DFT results

LAK on r2SCAN geometries gives an O atom (bonded to 4 In; 3.16 Å from the defect) at an O vacancy holding two H (charge +2; as one H on metal and a hydroxyl; the missing O was bonded to 3 In and 1 Zn; nearest metals In at 1.9 Å, In at 2.3 Å, Zn at 2.6 Å, In at 2.8 Å and In at 3.4 Å) in amorphous 10:1:1 indium-gallium-zinc oxide (remark: such values missed their lab check; a learned potential made the glass) a ¹⁷O NMR quadrupolar coupling parameter C_Q of -1.17 MHz. r2SCAN gives an O atom (bonded to 4 Zn; 2.47 Å from the defect) at interstitial H (charge -1; as H on metal; nearest metals In at 1.8 Å, Zn at 2.3 Å, Zn at 2.7 Å, Zn at 2.9 Å and Zn at 3.0 Å) in amorphous In-Zn oxide (In:Zn = 1:1) (remark: such values missed their lab check; a learned potential made the glass; usually not the lowest form at this charge; includes a lasting rearrangement of the glass) a ¹⁷O NMR quadrupolar coupling parameter C_Q of -3.08 MHz and an EFG asymmetry parameter η of 0.55. HSE06 on r2SCAN geometries predicts that an O atom (bonded to 3 Ga; 2.44 Å from the defect) at interstitial H (charge -1; as H on metal; nearest metals Zn at 1.5 Å, Ga at 2.1 Å, In at 3.3 Å, Zn at 3.4 Å and Ga at 3.5 Å) in amorphous In-Ga-Zn oxide (In:Ga:Zn = 1:2:1) (remark: such values missed their lab check; a learned potential made the glass; usually not the lowest form at this charge; includes a lasting rearrangement of the glass) has a ¹⁷O NMR quadrupolar coupling parameter C_Q of 7.18 MHz. LAK on r2SCAN geometries predicts that an O atom (bonded to 4 Zn; 3.08 Å from the defect) at an O vacancy (charge +2; the missing O was bonded to 2 In, 1 Ga and 1 Zn; nearest metals In at 2.4 Å, In at 2.5 Å, Zn at 2.6 Å, Ga at 2.8 Å and Zn at 2.9 Å) in amorphous 2:1:3 indium-gallium-zinc oxide (remark: such values missed their lab check; a learned potential made the glass) has a ¹⁷O NMR quadrupolar coupling parameter C_Q of 2.29 MHz. HSE06 on r2SCAN geometries predicts that an O atom (bonded to 1 In, 1 Ga and 1 Zn; 3.96 Å from the defect) at interstitial H (charge -1; as H on metal; nearest metals Zn at 1.8 Å, Zn at 2.0 Å, Ga at 2.0 Å, Ga at 2.8 Å and Zn at 3.1 Å) in a-InGaZnO<sub>4</sub> model prepared by cooling at 3 K/ps (remark: such values missed their lab check; a learned potential made the glass; usually not the lowest form at this charge) has a ¹⁷O NMR quadrupolar coupling parameter C_Q of 4.85 MHz. r2SCAN predicts that an O atom (bonded to 1 In, 1 Ga and 1 Zn at 1.81 to 2.07 Å) in amorphous 3:2:1 indium-gallium-zinc oxide (no defects, quench #2) (remark: such values missed their lab check; a learned potential made the glass) has a ¹⁷O NMR quadrupolar coupling parameter C_Q of 3.90 MHz and an EFG asymmetry parameter η of 0.65. r2SCAN predicts that an O atom (bonded to 1 In and 2 Ga; 2.64 Å from the defect) at an O vacancy holding one H (charge -1; as H on metal; the missing O was bonded to 3 In and 1 Ga; nearest metals In at 2.0 Å, Ga at 2.1 Å, In at 2.2 Å, In at 2.4 Å and Ga at 3.2 Å) in amorphous In-Ga-O with In:Ga = 1:1 (remark: such values missed their lab check; a learned potential made the glass; it may ionize in a larger cell; metals trap two of the electrons, and in HSE06 such forms are almost never as stable as charge +1) has a ¹⁷O NMR quadrupolar coupling parameter C_Q of 5.38 MHz and an EFG asymmetry parameter η of 0.44. HSE06 on r2SCAN geometries predicts that an O atom (bonded to 1 In, 1 Ga and 1 Zn; 3.26 Å from the defect) at interstitial H (charge +1; as a hydroxyl; nearest metals Ga at 2.5 Å, In at 2.7 Å, In at 3.0 Å, In at 3.3 Å and Zn at 3.5 Å) in amorphous 2:1:1 indium-gallium-zinc oxide (remark: such values missed their lab check; a learned potential made the glass) has a ¹⁷O NMR quadrupolar coupling parameter C_Q of 5.03 MHz. r2SCAN gives an O atom (bonded to 2 In and 1 Ga; 3.55 Å from the defect) at interstitial H (charge +1; as a hydroxyl; nearest metals Ga at 2.5 Å, Ga at 2.5 Å, In at 2.6 Å, Ga at 2.7 Å and In at 3.1 Å) in amorphous In-Ga-Zn oxide (In:Ga:Zn = 2:2:1) (remark: such values missed their lab check; a learned potential made the glass) a ¹⁷O NMR quadrupolar coupling parameter C_Q of 5.91 MHz and an EFG asymmetry parameter η of 0.39. r2SCAN gives an O atom (bonded to 3 In; 2.56 Å from the defect) at an O vacancy holding one H (charge -1; as H on metal; the missing O was bonded to 3 In; nearest metals In at 1.5 Å, In at 2.1 Å, In at 2.4 Å, Zn at 2.4 Å and In at 3.6 Å) in amorphous In-Zn-O with In:Zn = 2:1 (remark: such values missed their lab check; a learned potential made the glass; it may ionize in a larger cell; metals trap two of the electrons, and in HSE06 such forms are almost never as stable as charge +1; includes a lasting rearrangement of the glass) a ¹⁷O NMR quadrupolar coupling parameter C_Q of 5.58 MHz and an EFG asymmetry parameter η of 0.39. HSE06 on r2SCAN geometries gives an O atom (bonded to 2 In, 1 Ga and 1 Zn; 3.24 Å from the defect) at an O vacancy holding two H (charge +2; as one H on metal and a hydroxyl; the missing O was bonded to 1 In and 2 Ga; nearest metals Ga at 2.0 Å, In at 2.0 Å, Ga at 2.5 Å, Zn at 3.5 Å and Ga at 3.5 Å) in amorphous 2:3:1 indium-gallium-zinc oxide (remark: such values missed their lab check; a learned potential made the glass; the sign means little, as η is near 1) a ¹⁷O NMR quadrupolar coupling parameter C_Q of -4.09 MHz. LAK on r2SCAN geometries predicts that an O atom (bonded to 1 In and 3 Zn; 2.99 Å from the defect) at an O vacancy holding one H (charge -1; as H on metal; the missing O was bonded to 4 In; nearest metals In at 1.9 Å, In at 2.2 Å, In at 2.3 Å, In at 2.7 Å and Zn at 2.9 Å) in amorphous In-Zn oxide (In:Zn = 1:2) (remark: such values missed their lab check; a learned potential made the glass; it may ionize in a larger cell; metals trap two of the electrons, and in HSE06 such forms are almost never as stable as charge +1) has a ¹⁷O NMR quadrupolar coupling parameter C_Q of -3.01 MHz. HSE06 on r2SCAN geometries gives an O atom (bonded to 4 Zn; 3.42 Å from the defect) at an O vacancy (charge +2; the missing O was bonded to 1 In, 1 Ga and 2 Zn; nearest metals Zn at 1.7 Å, Zn at 2.1 Å, Ga at 2.3 Å, In at 2.7 Å and Zn at 3.1 Å) in amorphous 1:1:4 indium-gallium-zinc oxide (remark: such values missed their lab check; a learned potential made the glass) a ¹⁷O NMR quadrupolar coupling parameter C_Q of 2.60 MHz. r2SCAN gives an O atom (bonded to 4 Ga; 3.13 Å from the defect) at an O vacancy holding one H (charge -1; as H on metal; the missing O was bonded to 3 Ga; nearest metals Ga at 1.3 Å, Ga at 2.0 Å, Ga at 2.4 Å, Ga at 3.0 Å and Ga at 3.5 Å) in amorphous Ga-Zn-O with Ga:Zn = 5:1 (remark: such values missed their lab check; a learned potential made the glass; metals trap two of the electrons, and in HSE06 such forms are almost never as stable as charge +1) a ¹⁷O NMR quadrupolar coupling parameter C_Q of 2.36 MHz and an EFG asymmetry parameter η of 0.22. HSE06 on r2SCAN geometries gives an O atom (bonded to 3 In; 3.31 Å from the defect) at interstitial H (charge -1; as H on metal; nearest metals Zn at 1.7 Å, Zn at 1.8 Å, In at 2.4 Å, In at 3.2 Å and Ga at 3.2 Å) in amorphous 4:2:3 indium-gallium-zinc oxide (remark: such values missed their lab check; a learned potential made the glass; usually not the lowest form at this charge; includes a lasting rearrangement of the glass) a ¹⁷O NMR quadrupolar coupling parameter C_Q of 5.90 MHz. r2SCAN gives an O atom (bonded to 3 Ga at 1.85 to 1.96 Å) (the higher in coupling of 2 such) in amorphous Ga<sub>2</sub>O<sub>3</sub> (a-Ga<sub>2</sub>O<sub>3</sub>) (no defects, quench #2) (remark: such values missed their lab check; a learned potential made the glass) a ¹⁷O NMR quadrupolar coupling parameter C_Q of 5.18 MHz and an EFG asymmetry parameter η of 0.17. LAK on r2SCAN geometries gives an O atom (bonded to 1 In and 2 Ga; 3.58 Å from the defect) at interstitial H (charge -1; as a hydroxyl; nearest metals Ga at 2.3 Å, Ga at 2.4 Å, In at 2.6 Å, Ga at 2.8 Å and Ga at 3.0 Å) in amorphous In-Ga-O with In:Ga = 1:5 (remark: such values missed their lab check; a learned potential made the glass; metals trap two of the electrons, and in HSE06 such forms are almost never as stable as charge +1) a ¹⁷O NMR quadrupolar coupling parameter C_Q of 3.56 MHz. HSE06 on r2SCAN geometries predicts that an O atom (bonded to 2 In and 1 Ga; 2.82 Å from the defect) at interstitial H (charge -1; as a hydroxyl; nearest metals Zn at 2.4 Å, Zn at 2.4 Å, In at 2.6 Å, In at 2.7 Å and In at 2.9 Å) in amorphous In-Ga-Zn oxide (In:Ga:Zn = 3:1:2) (remark: such values missed their lab check; a learned potential made the glass; the structure isn't a minimum in HSE06; it may ionize in a larger cell; metals trap two of the electrons, and in HSE06 such forms are almost never as stable as charge +1; includes a lasting rearrangement of the glass) has a ¹⁷O NMR quadrupolar coupling parameter C_Q of 4.45 MHz. HSE06 on r2SCAN geometries gives an O atom (bonded to 3 In; 2.81 Å from the defect) at interstitial H (charge -1; as H on metal; nearest metals In at 1.9 Å, In at 2.0 Å, In at 2.8 Å, In at 2.8 Å and In at 3.3 Å) in amorphous In<sub>2</sub>O<sub>3</sub> (a-In<sub>2</sub>O<sub>3</sub>) (remark: such values missed their lab check; a learned potential made the glass; usually not the lowest form at this charge) a ¹⁷O NMR quadrupolar coupling parameter C_Q of 3.70 MHz. LAK on r2SCAN geometries gives an O atom (neighbours Zn at 1.98 Å (which has 4 O), Zn at 2.02 Å (5 O), In at 2.14 Å (6 O), In at 2.28 Å (5 O); 2.56 Å from the defect) at interstitial H (charge -1; as H on metal; nearest metals In at 1.8 Å, Zn at 1.9 Å, In at 2.7 Å, Zn at 2.8 Å and Zn at 3.6 Å) in amorphous 5:1:3 indium-gallium-zinc oxide (remark: such values missed their lab check; a learned potential made the glass; usually not the lowest form at this charge) a ¹⁷O NMR quadrupolar coupling parameter C_Q of 1.49 MHz and an EFG asymmetry parameter η of 0.37. HSE06 on r2SCAN geometries predicts that an O atom (bonded to 1 In, 2 Ga and 1 Zn; 2.50 Å from the defect) at an O vacancy (charge 0; the missing O was bonded to 1 In and 3 Ga; nearest metals Ga at 1.4 Å, Ga at 1.5 Å, Ga at 2.4 Å, In at 2.4 Å and Ga at 3.2 Å) in amorphous 1:3:2 indium-gallium-zinc oxide (remark: such values missed their lab check; a learned potential made the glass) has a ¹⁷O NMR quadrupolar coupling parameter C_Q of 3.11 MHz. r2SCAN gives an O atom (bonded to 4 Zn; 3.88 Å from the defect) at interstitial H (charge +1; as a hydroxyl; nearest metals Ga at 2.4 Å, Zn at 2.5 Å, Zn at 2.5 Å, Zn at 2.6 Å and Zn at 2.8 Å) in amorphous Ga-Zn-O with Ga:Zn = 1:2 (remark: such values missed their lab check; a learned potential made the glass; includes a lasting rearrangement of the glass) a ¹⁷O NMR quadrupolar coupling parameter C_Q of -1.92 MHz and an EFG asymmetry parameter η of 0.19. HSE06 on r2SCAN geometries predicts that an O atom (bonded to 2 In and 1 Zn; 3.77 Å from the defect) at interstitial H (charge -1; as a hydroxyl; nearest metals In at 2.4 Å, In at 2.4 Å, In at 2.5 Å, In at 2.9 Å and Ga at 3.0 Å) in amorphous 4:1:1 indium-gallium-zinc oxide (remark: such values missed their lab check; a learned potential made the glass; metals trap two of the electrons, and in HSE06 such forms are almost never as stable as charge +1; includes a lasting rearrangement of the glass) has a ¹⁷O NMR quadrupolar coupling parameter C_Q of 5.21 MHz. r2SCAN with semicore states gives an O atom (bonded to 1 In and 3 Zn at 1.96 to 2.14 Å) in amorphous In-Zn-O with In:Zn = 1:5 (no defects, quench #1) (remark: such values missed their lab check; a learned potential made the glass) a ¹⁷O NMR quadrupolar coupling parameter C_Q of -2.02 MHz. HSE06 on r2SCAN geometries gives an O atom (bonded to 2 In and 1 Zn; 3.57 Å from the defect) at interstitial H (charge +1; as a hydroxyl; nearest metals In at 2.5 Å, In at 2.6 Å, Zn at 2.7 Å, In at 2.8 Å and Zn at 2.8 Å) in amorphous 1:1:2 indium-gallium-zinc oxide (remark: such values missed their lab check; a learned potential made the glass) a ¹⁷O NMR quadrupolar coupling parameter C_Q of 6.40 MHz. r2SCAN predicts that an O atom (bonded to 2 Ga and 1 Zn at 1.81 to 1.88 Å) in amorphous 1:4:1 indium-gallium-zinc oxide (no defects, quench #1) (remark: such values missed their lab check; a learned potential made the glass) has a ¹⁷O NMR quadrupolar coupling parameter C_Q of 4.84 MHz and an EFG asymmetry parameter η of 0.59. r2SCAN predicts that an O atom (bonded to 2 Ga and 2 Zn; 2.94 Å from the defect) at interstitial H (charge -1; as H on metal; nearest metals Zn at 1.6 Å, Zn at 1.7 Å, Ga at 2.3 Å, Zn at 2.8 Å and In at 3.1 Å) in amorphous 1:3:6 indium-gallium-zinc oxide (remark: such values missed their lab check; a learned potential made the glass; usually not the lowest form at this charge) has a ¹⁷O NMR quadrupolar coupling parameter C_Q of 2.95 MHz and an EFG asymmetry parameter η of 0.58. r2SCAN gives an O atom (bonded to 4 Zn; 3.46 Å from the defect) at an O vacancy holding two H (charge +2; as one H on metal and a hydroxyl; the missing O was bonded to 4 Zn; nearest metals Zn at 2.1 Å, Zn at 2.2 Å, Zn at 2.3 Å, Zn at 2.8 Å and Zn at 3.7 Å) in amorphous Ga-Zn-O with Ga:Zn = 1:5 (remark: such values missed their lab check; a learned potential made the glass) a ¹⁷O NMR quadrupolar coupling parameter C_Q of 1.81 MHz and an EFG asymmetry parameter η of 0.80. r2SCAN predicts that an O atom (bonded to 2 In and 1 Ga; to 2 In and 2 Ga without the defect; 3.83 Å from the defect) at an O vacancy holding one H (charge +1; as H on metal; the missing O was bonded to 2 In and 1 Ga; nearest metals Ga at 1.9 Å, In at 2.2 Å, In at 2.4 Å, Ga at 3.0 Å and Ga at 3.4 Å) in amorphous In-Ga-O with In:Ga = 1:2 (remark: such values missed their lab check; a learned potential made the glass) has a ¹⁷O NMR quadrupolar coupling parameter C_Q of 4.04 MHz and an EFG asymmetry parameter η of 0.60. HSE06 on r2SCAN geometries predicts that an O atom (bonded to 2 In, 1 Ga and 1 Zn; 3.27 Å from the defect) at an O vacancy holding two H (charge +2; as one H on metal and a hydroxyl; the missing O was bonded to 2 In and 1 Ga; nearest metals Ga at 1.7 Å, In at 2.1 Å, Zn at 3.2 Å, In at 3.3 Å and Zn at 3.4 Å) in amorphous In-Ga-Zn oxide (In:Ga:Zn = 5:1:6) (remark: such values missed their lab check; a learned potential made the glass) has a ¹⁷O NMR quadrupolar coupling parameter C_Q of 3.97 MHz. r2SCAN predicts that an O atom (bonded to 4 In at 2.15 to 2.24 Å) in amorphous In-Ga oxide (In:Ga = 3:1) (defect-free, quenched sample 4) (remark: such values missed their lab check; a learned potential made the glass) has a ¹⁷O NMR quadrupolar coupling parameter C_Q of 1.86 MHz and an EFG asymmetry parameter η of 0.23.